DFT-r2SCAN predicts that Mo5CrGa2 [P-4m2] has a shear modulus of 121 GPa, a Young's modulus of 306 GPa, a Poisson ratio of 0.26, a density of 9.48 g/cm³, a hydrostatic bulk modulus of 217 GPa and a universal anisotropy index of 0.16.
DFT-r2SCAN gives GaGd₃O₆ [Cmc2₁] an elastic constant (C11) of 246 GPa, an elastic constant (C12) of 82.3 GPa, an elastic constant (C13) of 94.4 GPa, an elastic constant (C22) of 236 GPa, an elastic constant (C23) of 93.7 GPa and an elastic constant (C33) of 288 GPa.
DFT-r2SCAN predicts that YSc5Zn6 [Immm] has a volume of 19 Å³ per atom.
DFT-r2SCAN gives RhLa₂CaBa [P4/mmm] a field gradient Vzz (Ba) of 1.38 ×10²¹ V/m², a field gradient's asymmetry (Ba) of 0.00, a quadrupole coupling size (Ba) of 7.90 MHz, a highest NQR line (Ba) of 3.95 MHz, a field gradient Vzz (Ca) of -6.31 ×10²¹ V/m² and a field gradient's asymmetry (Ca) of 0.00.
DFT-r2SCAN predicts that VCo2Ni8 [C2/m] has a mean Bader charge (V) of 1.16 e, a mean Bader charge (Co) of 0.18 e and a mean Bader charge (Ni) of -0.19 e.
r²SCAN+rVV10 predicts that Tl₅NaBr₆ [C2/m] has a hole mass (at 13° from [10−1]) of 0.55 m_e, a hole mass (at 12° from [101]) of 1.1 m_e and a hole mass (along b) of 1.6 m_e.
DFT-r2SCAN predicts that Ru₂YGe₂ [I4/mmm] has an absorption of a small sphere in water (400 to 700 nm) of 17 μm²/μm³ and an absorption of a small sphere in water (700 to 1350 nm) of 8.2 μm²/μm³.
DFT-r2SCAN gives Zn₃Ir₂RhZr₃ [P6̄2m] a shear modulus of 48.7 GPa, a Young's modulus of 133 GPa, a Poisson ratio of 0.36, a density of 10.6 g/cm³, a hydrostatic bulk modulus of 156 GPa and a universal anisotropy index of 0.70.